Simulation summary

monoclinic ordered GaP0.5As0.5 [Pm], neutral interstitial Cu (Cu_{i}), 24-atom host supercell, chemical potentials taken from the elemental phases by r2SCAN+D3(BJ)-ATM → formation energy 2.33 eV